Calculated properties

We ran r2SCAN meta-GGA on orthorhombic TbRhSb (Pnma) and found that its average Bader charge of Tb is 1.59 e, its average Bader charge of Rh is -1.10 e and its average Bader charge of Sb is -0.48 e.
When orthorhombic thallium oxychloride (Pmmn) is calculated with HSE06 hybrid DFT, the calculated VBM–CBM gap is 1.86 eV.
When C12H8CdN2O4S (P-421m) is calculated with r²SCAN+rVV10, the ΔH<sub>f</sub> is -0.23 eV per atom.
When Cs2CuPuBr6 (C2/m) is calculated with r²SCAN+rVV10, the nearest-neighbour bond length d(Cu–Br) is 2.35 Å, the nearest-neighbour bond length d(Pu–Br) is 2.85 Å and the nearest-neighbour bond length d(Cs–Br) is 3.70 Å.
When monoclinic Sc<sub>3</sub>CBr<sub>3</sub> (P2<sub>1</sub>/m) is calculated with r2SCAN meta-GGA, the nearest-neighbour bond length d(Sc–C) is 2.17 Å and the nearest-neighbour bond length d(Sc–Br) is 2.70 Å.
When monoclinic Bi<sub>6</sub>ZrO<sub>8</sub>(PO<sub>4</sub>)<sub>2</sub> (C2) is calculated with r²SCAN shifted to the HSE06 gap + spin-orbit coupling, the long-wavelength index of refraction is 2.17, the ε<sub>∞</sub> is 4.73, the n(589 nm) is 2.25, the static electronic birefringence is 0.100, the birefringence (λ = 589 nm) is 0.114 and the V<sub>d</sub> is 22.
We ran r2SCAN meta-GGA on tetragonal MnNi<sub>12</sub>Ge<sub>3</sub> (P4/mmm) and found that its electric field gradient V<sub>zz</sub> at Mn is 0.42 ×10²¹ V/m², its η of the EFG at Mn is 0.00, its magnitude of e²qQ/h at the Mn site is 3.31 MHz and its max. NQR freq. (Mn) is 0.994 MHz.
When C11H10Cl2N4OZn (Fdd2) is calculated with r²SCAN+rVV10, the nearest-neighbour bond length d(N–H) is 1.02 Å, the nearest-neighbour bond length d(C–H) is 1.08 Å, the nearest-neighbour bond length d(C–O) is 1.22 Å, the nearest-neighbour bond length d(C–N) is 1.34 Å, the distance between nearest carbon atoms is 1.38 Å and the nearest-neighbour bond length d(Zn–N) is 2.03 Å.
When monoclinic Y<sub>3</sub>NTe<sub>3</sub> (P2<sub>1</sub>/c) is calculated with r²SCAN+rVV10, the ΔH<sub>f</sub> is -1.79 eV per atom.
We ran r2SCAN meta-GGA on AuZn8 (I4/mmm) and found that its unscreened plasma frequency is 8.72 eV, its r.m.s. Fermi speed is 12.0 ×10⁵ m/s, its λ × ρ<sub>0</sub> is 8.26 ×10⁻¹⁶ Ω m², its lowest Drude plasma frequency is 8.35 eV, its maximum plasma energy ħω_p is 9.42 eV and its resistivity scaling figure of merit ρλ for the best axis is 7.41 ×10⁻¹⁶ Ω m².
When Co3Sn4 (C2/m) is calculated with r2SCAN meta-GGA, the ΔH<sub>f</sub> is 0.07 eV per atom.
When Zr2IrPt (Amm2) is calculated with r2SCAN meta-GGA, the Fermi-level density of states is 0.74 per eV per atom.
When Na3Ho2BiO6 (C2/m) is calculated with r2SCAN meta-GGA, the effective mass of electrons is 4.10 m_e.
We ran r2SCAN meta-GGA on monoclinic VFe<sub>6</sub>Al<sub>5</sub> (C2/m) and found that its unscreened plasma frequency is 1.81 eV, its r.m.s. Fermi speed is 1.98 ×10⁵ m/s, its λ × ρ<sub>0</sub> is 32.4 ×10⁻¹⁶ Ω m², its lowest Drude plasma frequency is 1.25 eV, its maximum plasma energy ħω_p is 2.52 eV and its resistivity scaling figure of merit ρλ for the best axis is 18.6 ×10⁻¹⁶ Ω m².
When orthorhombic NiTiTe<sub>2</sub> (Pmna) is calculated with r²SCAN+rVV10, the number of electrons in occupied 5p states per Te atom is 4.4 and the E<sub>F</sub>-referenced center of mass of the occupied Te 5p partial DOS is -3.38 eV.
We ran r2SCAN meta-GGA on orthorhombic ScMg<sub>5</sub>Ag<sub>6</sub> (Immm) and found that its Bader volume averaged over Sc sites is 11.7 Å3, its Bader volume averaged over Mg sites is 6.4 Å3 and its Bader volume averaged over Ag sites is 29.6 Å3.
When monoclinic Ba<sub>2</sub>CdO<sub>2</sub>Br<sub>2</sub> (C2/m) is calculated with r²SCAN+rVV10, the calculated VBM–CBM gap is 3.83 eV.
When Mn3Co2RhAs3 (Amm2) is calculated with r2SCAN meta-GGA, the d(log moment)/d(log volume) is 1.40 and the bulk modulus B is 116 GPa.
We ran r2SCAN meta-GGA on orthorhombic V<sub>6</sub>MnRu (Amm2) and found that its volume magnetization μ<sub>0M</sub> is 0.010 T and its spin polarization at E<sub>F</sub> is -2 %.
When hexagonal ThCu<sub>2</sub> (P6/mmm) is calculated with r2SCAN meta-GGA, the shear modulus of elasticity is 30.7 GPa, the Young's modulus E is 83.8 GPa, the Poisson's ratio ν is 0.36, the ρ is 10.4 g/cc, the bulk modulus B is 98.8 GPa and the A<sub>U</sub> is 0.13.
When NiGeTaO6 (P42nm) is calculated with r²SCAN+U, the conduction-band effective mass parallel to the ab plane is 1.5 m_e and the c-axis electron effective mass is 12 m_e.
When monoclinic CH<sub>5</sub>ClN<sub>6</sub> (P2<sub>1</sub>/c) is calculated with r²SCAN+rVV10 shifted to the HSE06 gap, the E<sub>onset</sub> (direct absorption, α = 1/μm) is 5.52 eV, the calculated onset energy in excess of the band gap E<sub>g</sub> is 0.05 eV, the E<sub>onset</sub> (direct absorption, α = 10/μm) is 5.74 eV, the direct absorption coefficient at 589 nm is 0.00 per μm and the ideal solar conversion efficiency of a 0.5 micron thick PV cell without phonon-assisted absorption is 0.0 %.
When hexagonal Mn<sub>2</sub>AsTe (P-6m2) is calculated with r2SCAN meta-GGA, the ρλ along the worst axis is 44.9 ×10⁻¹⁶ Ω m².
We ran r2SCAN meta-GGA on orthorhombic zinc nitride fluoride (Pna2<sub>1</sub>) and found that its stiffness matrix element C<sub>44</sub> is 24.7 GPa, its stiffness matrix element C<sub>55</sub> is 26.3 GPa and its stiffness matrix element C<sub>66</sub> is 17.1 GPa.
When Zr2PtAl (Amm2) is calculated with r2SCAN meta-GGA, the N_4d(E<sub>F</sub>) of Zr in states/(eV·Zr atom) is 1.35, the N_5d(E<sub>F</sub>) of Pt in states/(eV·Pt atom) is 0.36 and the N_3p(E<sub>F</sub>) of Al in states/(eV·Al atom) is 0.34.
When orthorhombic AuSi (Cmcm) is calculated with r2SCAN meta-GGA, the average volume per atom is 22.0 Å^3/atom.
We ran r2SCAN meta-GGA on Ta2NbRuPt2 (Pmma) and found that its unscreened plasma frequency is 3.97 eV, its r.m.s. Fermi speed is 3.77 ×10⁵ m/s, its λ × ρ<sub>0</sub> is 13.2 ×10⁻¹⁶ Ω m², its lowest Drude plasma frequency is 2.51 eV, its maximum plasma energy ħω_p is 5.19 eV and its resistivity scaling figure of merit ρλ for the best axis is 8.40 ×10⁻¹⁶ Ω m².
We ran r2SCAN meta-GGA on Sc2Pd9In (P4/mmm) and found that its average volume per atom is 15.8 Å^3/atom.
When Ti2V2Zn (I4/mmm) is calculated with r2SCAN meta-GGA, the maximum sphere-projected spin moment is 1.12 μB.
We ran r²SCAN+rVV10 on triclinic C<sub>14</sub>H<sub>16</sub>N<sub>2</sub>OPd (P-1) and found that its nearest-neighbour bond length d(H–C) is 1.08 Å, its nearest-neighbour bond length d(C–O) is 1.24 Å, its nearest-neighbour bond length d(N–C) is 1.33 Å and its nearest-neighbour bond length d(Pd–C) is 2.03 Å.
We ran r2SCAN meta-GGA on tetragonal KMgH<sub>2</sub>F (P4/mmm) and found that its electric field gradient V<sub>zz</sub> at F is 4.62 ×10²¹ V/m² and its η of the EFG at F is 0.00.
When trigonal MgTaTeO<sub>6</sub> (P-31c) is calculated with HSE06 hybrid DFT, the largest absolute integrated magnetization in any Te atomic sphere is 0.14 μB.